Computed values

We ran r2SCAN meta-GGA on Ru2Pt (space group R32) and found that its density of states within about 0.4 eV of the Fermi level is 1.115 states/eV per atom.